DFT results

r2SCAN predicts that diffusion of interstitial tungsten in bixbyite yttria (#206) (charge state +2, unpaired electrons: 2) has a 3D migration barrier of 2.31 eV.
r2SCAN predicts that diffusion of interstitial potassium in θ-aluminum oxide (charge state +1) (remark: this method missed its lab check) has a barrier height for migration in the [0 1 0] direction of 0.74 eV.
RPA+ on r²SCAN's orbitals gives diffusion of interstitial chromium in ordered zinc-blende SiGe (charge state +1, unpaired electrons: 5) a 3D migration barrier of 0.61 eV.
RPA+ on r²SCAN's orbitals gives migration of the Zr_{Ga}–V_{Ga} pair in GaN (gallium nitride) (charge state -2) (remark: this method missed its lab check) a 3D migration barrier of 2.71 eV.
RPA+ on HSE06's orbitals predicts that diffusion of interstitial potassium in β-gallium(III) oxide (charge state +1) (remark: this method missed its lab check) has a barrier height for migration in the [0 1 0] direction of 0.42 eV.
RPA+ on r²SCAN's orbitals predicts that diffusion of interstitial aluminum in α-quartz germania (charge state +1) (remark: this method missed its lab check) has a 3D migration barrier of 2.83 eV.
r2SCAN predicts that Mn migration by the interstitial mechanism in BN (P63/mmc) (hexagonal, charge 0, unpaired electrons: 3) has a migration barrier in the (0 0 1) plane of 0.54 eV.
r2SCAN predicts that Au migration by the interstitial mechanism in YF3 (Pnma) (orthorhombic, charge -1) has a 3D migration barrier of 0.92 eV.